GGA-PBEsol predicts that Nb3Ru5Cu4 [Pmmm] has a Debye temperature from elastic constants of 433.3 K.
GGA-PBEsol predicts that KTl2TaSe4 [I-42m, tetragonal] (on the lattice of RbTl2TaSe4) has a Debye temperature from elastic constants of 90.73 K.
GGA-PBEsol gives Mg4Sn2S3Se3 [Cm] a Debye temperature from elastic constants of 334.4 K.
PET-OMAD-S (machine-learned potential) gives Al3N2P [Cmc21] a Debye temperature from elastic constants of 775.4 K.
GGA-PBEsol gives TiZrW2C4 [P2/m, monoclinic] a Debye temperature from elastic constants of 673.0 K.
GGA-PBEsol predicts that Zr3GeP [Cmcm, orthorhombic] has a Debye temperature from elastic constants of 325.4 K.
r2SCAN meta-GGA gives Cu2PbTe3 [Imm2, orthorhombic] (at 2 GPa) a Debye temperature from elastic constants of 161.8 K.
GGA-PBEsol predicts that LaPt [P63/mmc, hexagonal] has a Debye temperature from elastic constants of 172.1 K.
GGA-PBEsol gives MoInO4 [Cmmm] a Debye temperature from elastic constants of 516.6 K.
r2SCAN meta-GGA gives TiRhCoPb [F-43m, cubic] (remark: not the ground state) a Debye temperature from elastic constants of 285.1 K.
GGA-PBEsol gives BaLaKS3 [Cmcm, orthorhombic] (on the lattice of BaLaAgS3) a Debye temperature from elastic constants of 225.2 K.
r2SCAN meta-GGA gives ordered Ga0.5Al0.5As [C2/m, monoclinic] (on the lattice of GaAlP2) a Debye temperature from elastic constants of 366.6 K.
GGA-PBEsol predicts that Ba2CdO3 [I4/mmm, tetragonal] has a Debye temperature from elastic constants of 269.1 K.
GGA-PBEsol predicts that Ba4AsI5 [Immm, orthorhombic] has a Debye temperature from elastic constants of 128.1 K.
rigid-ion Morse (force field) predicts that ZnAl2SnO6 [R3] (R3 order with 77% unlike pairs) has a Debye temperature from elastic constants of 632.1 K.
GGA-PBEsol gives MoCr2InB4 [Pmmm, orthorhombic] a Debye temperature from elastic constants of 587.5 K.